Computed values

[EAM (force field)] PtAu [Pmmn]: ΔE relative to the CuPt-type structure = -39.87 meV per atom